Computed values

1. Rh(CH<sub>2</sub>CHCH<sub>2</sub>) adsorbate on the RhAl(110) slab with mixed Al–Rh termination and a pre-existing I adlayer of 3.0 atoms/nm², A = 1.01 nm²: rev-vdW-DF2 net Bader charge on the adsorbate -0.97 e, work function change on adsorption -0.35 eV, highest harmonic wavenumber of the adsorbate 3095 cm-1
2. pristine (110) facet of Mo, ordered monolayer of the carboxylic acid C7H5F9O2 (R-COOH → RCOO* + ½ H2, R = 1H,1H,2H,2H-perfluorohexyl), grafting density 2.38 molecules/nm², 1 per simulation cell: rev-vdW-DF2 (remark: this kind of calculation missed its lab check; a carboxylate has bent over, and binds through its carbon too) monolayer thickness (from the uncoated surface's top atom to the molecules', not counting H) 7.1 Å
3. 4H-silicon carbide (No. 186), aluminum–boron defect pair (Al<sub>Si</sub>–B<sub>C</sub>), 4H polytype, charge +1, spin 1/2, on the hexagonal site of Si and the quasi-cubic site of C, about Cs symmetry, nucleus: C with 3 Si at 1.86 to 1.89 Å and 1 Al at 1.93 Å, 3.38 Å from the atom with the most spin, mean of 2 alike: DD-PBE0 on HSE06 geometries (remark: this charge is never the stable one; probably depends on the cell's size) isotropic ¹³C hyperfine coupling a 2.00 MHz, axial ¹³C hyperfine coupling b (A∥ = a + 2b) 3.28 MHz, net spin on the atom (in its Voronoi cell) 0.029 electrons
4. reaction MoCp2* + H* → Mo(Cp)* + CpH* on Si-terminated hexagonal MoSi2(10-11): harmonic transition-state theory on optB88-vdW//rev-vdW-DF2 (remark: the same calculation in rev-vdW-DF2 missed its lab check on barriers; the surface itself rearranges; the path may rise further; only an estimate, as no saddle converged) log10 of the forward rate constant in s⁻¹ (200 °C, per site at unit coverages) -1.3, log10 of the forward rate constant in s⁻¹ (300 °C, per site at unit coverages) 1.4, log10 of the forward rate constant in s⁻¹ (400 °C, per site at unit coverages) 3.2
5. Al<sub>2</sub>O<sub>3</sub>/In<sub>0.5</sub>Ga<sub>0.5</sub>As(110) interface with a nearby oxygen vacancy, 2.5 Å into the amorphous Al2O3 from interface 2, the lower (110) face of In0.5Ga0.5As against Al2O3, at a site bonded to 3 Al: r²SCAN (remark: one site in one model; shallow levels aren't counted) stable charge across the gap of In0.5Ga0.5As 0.00 e
6. WN (Pm-3m), Br trapped at a vacancy of W, Br next to 3 W and 7 N, host N displaced off the lattice sites: r2SCAN+rVV10 on rescaled r2SCAN geometries (remark: not checked against measurements; the lowest interstitial has a host atom off its site, which may take a high barrier to reach; in the undisturbed crystal it would dissolve less, bind to vacancies much more strongly and perhaps move faster; the small cell strains the interstitial, raising its energy) binding energy of interstitial Br to the vacancy (positive if they attract, without zero-point energy) 4.72 eV, binding energy of interstitial Br to the vacancy (positive if they attract, with zero-point energy from r2SCAN) 4.72 eV
7. adsorbate-free Ge(100) with buckled Ge-Ge dimers in a p(2×2) arrangement, Al atom (bonded to 3 C, and to 2 Ge of the surface) of intact adsorbed AlMe3, adsorbed at a surface density of 0.78 × 10¹⁴ per cm²: r2SCAN ΔSCF on r2SCAN+rVV10 geometries (remark: its lab check passed, but had no case like this; its calibration, in a metal, may not carry over; at best metastable, as a reacted form is lower) core-level Al 2p3/2 binding energy (from the vacuum level of the adsorbate-free surface, calibrated to one measured line) 78.40 eV
8. diamond(111), with one H on each top C atom, after adsorbing 1.1 HCl per nm², cell area 0.88 nm²: r2SCAN+rVV10 (remark: a rebuilt layer, which a real surface needn't reach; from a provisional projection) mean H-C ICOHP (added H bonded to 1 C) -10.28 eV, mean H-C bond order ICOBI (added H bonded to 1 C) 0.85
9. h-boron nitride, aluminum–silicon defect pair (Al<sub>B</sub>–Si<sub>B</sub>), at the measured lattice, charge 0, spin 1/2, about C1 symmetry, nucleus: B with 3 N at 1.43 to 1.46 Å, 2.62 Å from the atom with the most spin: r2SCAN on HSE06 geometries (remark: in a test radical the isotropic part was over 25% off the all-electron value) isotropic ¹¹B hyperfine coupling a -1.54 MHz, axial ¹¹B hyperfine coupling b (A∥ = a + 2b) 0.61 MHz
10. clean monoclinic ZrO<sub>2</sub>(-111) slab, surface Zr atom (bonded to 6 O, and to C and F of the adsorbate; 1.3 Å below the adsorbate-free surface's top heavy atom) beside intact adsorbed hexafluorobutadiene, adsorbed at a surface density of 0.75 × 10¹⁴ per cm²: r2SCAN ΔSCF on r2SCAN+rVV10 geometries (remark: its lab check passed, but had no case like this; its calibration, in a metal, may not carry over; at best metastable, as a reacted form is lower; less sure for a transition metal in a compound) core-level Zr 3d5/2 binding energy (from the vacuum level of the adsorbate-free surface, calibrated to one measured line) 186.44 eV
11. wurtzite aluminum nitride, substitutional molybdenum on the aluminum site (Mo<sub>Al</sub>), charge -1, spin 2, about C1 symmetry, nucleus: Al with 4 N at 1.86 to 1.91 Å, 3.13 Å from the atom with the most spin: HSE (remark: the isotropic part lacks core polarization) principal ²⁷Al hyperfine value (smallest in size) 5.04 MHz, principal ²⁷Al hyperfine value (middle in size) 5.62 MHz, principal ²⁷Al hyperfine value (largest in size) 6.67 MHz
12. gaseous TaCl5(AsH3), name: (arsine)pentachlorotantalum: G0W0@ωB97X-D3(BJ)//ωB97X-D3(BJ) (remark: not checked against measurements) binding energy of occupied level 1 (counted from the highest, with levels of like energy grouped) 10.6 eV, binding energy of occupied level 2 (counted from the highest, with levels of like energy grouped) 10.8 eV, binding energy of occupied level 3 (counted from the highest, with levels of like energy grouped) 11.5 eV, binding energy of occupied level 4 (counted from the highest, with levels of like energy grouped) 12.8 eV, binding energy of occupied level 5 (counted from the highest, with levels of like energy grouped) 13.2 eV, binding energy of occupied level 6 (counted from the highest, with levels of like energy grouped) 13.6 eV
13. low-density a-InGaZnO<sub>4</sub> (ρ = 5.24 g/cm³), Ga atom (with a share of the trapped electrons; neighbours O at 1.86, 1.89 and 1.95 Å; nearest metal Ga at 2.58 Å; 1.44 Å from the defect) at an O vacancy with one H 2.1 Å away (charge -1; as H on metal; the missing O was bonded to 2 Ga and 1 Zn; the metals nearest to the vacant site are Ga at 1.4 Å, Ga at 1.4 Å, Zn at 1.9 Å, Ga at 3.8 Å and In at 3.8 Å): HSE06 ΔSCF on r2SCAN geometries (remark: not checked against measurements; a learned potential made the glass; metals trap two of the electrons, and in HSE06 such forms are almost never as stable as charge +1; without the cell's charged background, about 0.2 eV higher per unit of positive charge) core-level Ga 2p binding-energy shift (relative to its element's mean in the defect-free film) -0.44 eV
14. α-quartz SiO2(0001) with 9.7 geminal silanols per nm², those unreacted O-H bonds that were held in place (8 per cell) around the step O-H* + HfCl4 → O-HfCl3* + HCl, 1.4 nm² cell: finite-field PBEsol (remark: not checked against measurements; the product may have lower forms; each bond is taken as a local mode) summed infrared intensity of their stretches (after the step, field normal to the surface) 28 km/mol
15. wurtzite-structure AlN with 33.3% of its cation sites occupied by Y, film orientation (0001), biaxial strain +3%, one Al<sub>32</sub>Y<sub>16</sub>N<sub>48</sub> SQS, switching path: uniform, via layered hexagonal: r2SCAN+rVV10 (remark: not checked against measurements) switching barrier 192.4 meV per formula unit, energy of the reversed state relative to the start, with the dopants left in place 0.7 meV per formula unit
16. tungsten (110) (clean starting surface, added fluorine coverage 4.7 nm⁻²), recoil ejection of W from the surface, 0 K, 0.85 nm² cell, W kicked outward along the normal, 10 W-W and 1 W-F bonds to the surface, 1.59 Å below the topmost atom: r2SCAN molecular dynamics (remark: this method missed its lab check on differences between elements' cohesive energies; the free atom's calculated spin isn't the real one's; it probably has to squeeze past another atom) threshold recoil energy 11.1 eV, ratio of the threshold recoil energy to the frozen-atom removal energy 1.17